crystal & space group & case & method & remark & surface energy [J/m²] \\
\hline
Ti$_{4}$Nb$_{3}$Al & Im$\bar{3}$m, no. 229 & (1 1 0) surface & r²SCAN & - & 2.04 \\
CsIn3F6 & Fm-3m & (211) surface & r²SCAN+rVV10 & perhaps lowered by a distortion & 0.12 \\
Mg$_{3}$VS$_{4}$ & R$\bar{3}$m, no. 166 & (01$\bar{1}$5) surface & r²SCAN+rVV10 & - & 0.94 \\
ZnSi2PN5 & Cm & (111) surface & r²SCAN & may be polar & 2.26 \\